Simulation summary

Crystal & Symmetry & System & Method & Result \\
\hline
diplatinum silicide & #194 & - & DFT (r2SCAN) & density of states within about 0.2 eV of the Fermi energy 0.352 states/eV per atom \\
Hf$_{2}$ZrVN$_{4}$ & #47 & under 6 GPa pressure & HISS & density of states within about 0.2 eV of the Fermi energy 0.195 states/eV per atom; spin polarisation near the Fermi level 0.50 %; largest atomic spin magnetic moment 2.205 μ_B \\
CdHf$_{2}$Mo & #123 & - & DFT (LDA) & density of states within about 0.2 eV of the Fermi energy 0.743 states/eV per atom; mean magnitude of the group velocity on the Fermi surface 3.885 10⁵ m/s \\
Ni$_{2}$CoSn & #216 & - & AM05 & density of states within about 0.2 eV of the Fermi energy 1.250 states/eV per atom; mean magnitude of the group velocity on the Fermi surface 1.876 10⁵ m/s; largest atomic spin magnetic moment 0.003 μ_B \\